{"compound": "amorphous In-Ga-Zn oxide (In:Ga:Zn = 1:4:1)", "system": "O atom (neighbours Ga at 1.80 Å (which has 4 O), In at 2.07 Å (6 O), Zn at 2.09 Å (5 O)), defect-free, quenched sample 7, 1 eV broadening, energy scale calibrated to ZnO's measured peak", "method": "r2SCAN with half a core hole", "remark": "such values missed their lab check; a learned potential made the glass", "O K-edge XANES peak energy (peak 5 of 5) [eV]": 546.5}
{"compound": "amorphous InZnO_x (In/Zn = 1/5)", "system": "O atom (of a hydroxyl; neighbours Zn at 1.99 Å (which has 4 O), Zn at 2.04 Å (4 O), Zn at 2.10 Å (5 O); H at 0.966 Å; 0.97 Å from the defect) at interstitial H (charge +1; as a hydroxyl; nearest metals Zn at 2.3 Å, Zn at 2.4 Å, Zn at 2.4 Å, Zn at 2.5 Å and Zn at 2.9 Å), convolved with a 1 eV broadening function, energies calibrated on the observed peak of ZnO", "method": "r2SCAN with a full core hole", "remark": "such values missed their lab check; a learned potential made the glass; includes a lasting rearrangement of the glass", "O K-edge XANES peak energy (peak 5 of 5) [eV]": 546.2}